r2SCAN run on In3S4 (R-3m) finished: density ρ = 4.88 g/cm^3, formation energy ΔEcp relative to the most competing phases = 57 meV/atom, crystal binding energy relative to isolated atoms = 3.40 eV/atom, D(EF) = 0.14 per eV per atom
PBEsol against the same mixture relaxed again run on NaLi2Sn (Fm-3m), compare: mixture finished: PBEsol energy relative to the mixture of competing phases = 33 meV/atom
r2SCAN+U run on AlMoO6Y2 (P2_1/c), temperature: 300 finished: r2SCAN+U BTE 4ph share of heat-carrying phonon scattering at room temperature = 9.5 %, Λ50 (r2SCAN+U phonon BTE, 300 K) = 47.4 nm
an independent-particle absorption spectrum (r2SCAN, shifted to HSE06's gap) run on RbKCdSn (Pmmn), gap: HSE06, wavelength: 589, thickness: 30 finished: theoretical energy of the absorption threshold above the fundamental gap = 0.31 eV, refractive index at 589 nm = 4.05, birefringence value (Δn) at λ = 589 nm = 2.406
ensemble Monte Carlo (on r2SCAN's valleys corrected by HSE06) run on CdSe3Zn2 (Cmc2_1), bands: hse06, direction: fastest, kelvin: 300, field: 100, length: 50 finished: peak electron drift velocity = 1.83 10⁷ cm/s, electric field to reach 90% of the maximum electron drift velocity = 21 kV/cm, field strength at which the electron drift velocity vd peaks = 27 kV/cm, electron drift velocity reduction from E_peak to 2E_peak = 32 %, v_drift (electrons, F = 100 kV/cm) = 0.84 10⁷ cm/s, average electron energy at 100 kV/cm = 1.234 eV
r2SCAN+rVV10 run on Ag2TeCl6 (P-31m) finished: bulk modulus K = 46 GPa
r2SCANh run on LaS2Tl (R-3m) finished: ΔHf = -1.79 eV/atom
r2SCAN run on FGe4Na5Nd4O16 (I-4) finished: average volume per atom = 13.8 Å³/atom
r2SCAN run on Al4Ge6La4O13Si12 (Immm) finished: density ρ = 4.47 g/cm^3, formation energy ΔEcp relative to the most competing phases = 68 meV/atom, crystal binding energy relative to isolated atoms = 5.66 eV/atom
r2SCAN, with independent particles run on BaIr4Si4 (I4/m) finished: extinction coefficient k of the film at 193 nm = 1.77, film refractive index at 193 nm = 2.00, absorber thickness for OD = 3 at λ = 193 nm = 60 nm
r2SCAN, static, by perturbation theory run on sinoite (disilicon dinitride oxide) finished: maximum co-polarised NLO coefficient d in the static limit = 0.97 pm/V, powder-averaged static SHG coefficient = 0.69 pm/V
r2SCAN run on B4ScTb (P6/mmm) finished: ρph(300 K) along the best-conducting direction (r2SCAN) = 12.84 μΩ cm, resistivity anisotropy ρ_max/ρ_min (r2SCAN) = 1.11, phonon-limited resistivity at 77 K from the Ziman formula (r2SCAN) = 1.01 μΩ cm, phonon-limited (1/ρ)(dρ/dT) at room temperature = 0.492 % per K, Drude relaxation time at room temperature (r2SCAN) = 13.2 fs, unscreened plasma frequency ωp from the r²SCAN functional = 5.29 eV
r2SCAN run on Be16BC7 (R3m) finished: density ρ = 2.39 g/cm^3, formation energy ΔEcp relative to the most competing phases = 215 meV/atom, crystal binding energy relative to isolated atoms = 5.06 eV/atom, D(EF) = 0.09 per eV per atom
r2SCAN+rVV10 run on SSe2Zr3 (P-62m) finished: ΔHf = -1.69 eV/atom
HSE06 run on O5Si2Tl2 (Pbcn) finished: average volume per atom = 17.9 Å³/atom
Boltzmann equation in r2SCAN run on GaMg2NbO6 (R3), temperature: 300 finished: mean phonon thermal conductivity at room temperature calculated with the r2SCAN functional = 4.6 W/m-K, r2SCAN BTE phonon thermal conductivity κph in the direction of poorest heat conduction at room temperature = 4.39 W/m-K, lattice thermal conductivity anisotropy ratio κ_max/κ_min at room temperature (BTE, r2SCAN) = 1.08, average phonon linewidth-to-frequency ratio at room temperature from the Boltzmann transport equation with r2SCAN = 3.10 %, Wigner coherence term as a fraction of the total lattice thermal conductivity at room temperature (r2SCAN, Boltzmann transport) = 12.00 %
r2SCAN run on AgTaO3 (silver tantalate) (R-3c), (01-15) face finished: surface formation energy = 0.98 J/m2
DD-r2SCANH run on MgO (Fm-3m) finished: theoretical band gap = 8.78 eV [experiment: band gap = 7.8 eV (rock-salt, approximate)]
phonons alone in r2SCAN, at 300 K run on HfN5Sc4 (I4/m) finished: mean free path of conduction electrons at room temperature with the r2SCAN meta-GGA = 18.7 nm
r2SCAN run on N15Sc10Ti4 (C2/m) finished: G = 161 GPa, modulus of elasticity in tension = 386 GPa
r2SCAN run on Si11As6H6F4 (P3) (remark: without LO-TO splitting) finished: highest optical phonon frequency at Γ = 2225 1/cm
r2SCAN, for the best-conducting or the mean polarisation run on Rb3Te (Pnma), wavelength: 555, thickness: 200 finished: photon energy at which the imaginary part of the interband dielectric function reaches 1 (highest-conductivity polarization or polarization average) = 0.48 eV
an index that was given by hand run on As2O2Se (P1), gap: HSE06, wavelength: 193, period: 100, width: 30, height: 150 (remark: with an index that was given by hand) finished: ER of the wire-grid polarizer (WGP) at 193 nm = 50.0 dB, 193 nm transmittance as a wire-grid polarizer = 27 %, film refractive index at 193 nm = 2.24, extinction coefficient k of the film at 193 nm = 1.19
r2SCAN+rVV10 run on Ag3NaSe6Ti2 (P31m) finished: G = 14 GPa, modulus of elasticity in tension = 40 GPa